Computed values

* MnHf2Ba3O9 (P-3m1), neutral interstitial H (H_i), 30-atom cell, from the pure elements: HSE formation energy -0.1 eV